Simulation summary

AgNbO3 (Pm-3m) by r²SCAN → elastic constant (C11) 425 GPa, elastic constant (C12) 107 GPa, elastic constant (C44) 63.3 GPa
hexagonal intermetallic Pt3Ga2 (P6_3/mmc) by r²SCAN → plasma frequency 2.39 eV, rms Fermi velocity 5.50 ×10⁵ m/s, resistivity times mean free path 52.3 ×10⁻¹⁶ Ω m², lowest plasma frequency 2.32 eV, highest plasma frequency 2.52 eV, resistivity times mean free path along best axis 47.6 ×10⁻¹⁶ Ω m²
rhombohedral rubidium yttrium plutonium telluride Rb4Y3PuTe8 (R-3m) by r2SCAN+rVV10 → electron density of states mass 8.9 m_e, effective density of conduction states at 300 K 6.7e+20 per cm³, distance to the next conduction band of its spin 0.01 eV, hole mass 0.96 m_e, hole density of states mass 1.3 m_e, effective density of valence states at 300 K 3.5e+19 per cm³
rhombohedral thallium strontium bromide Tl4SrBr6 (R-3c) by r2SCAN+rVV10 → energy above hull 47 meV/atom, cohesive energy 3.15 eV/atom, density 6.03 g/cm³, formation energy with spin-orbit coupling -1.248 eV/atom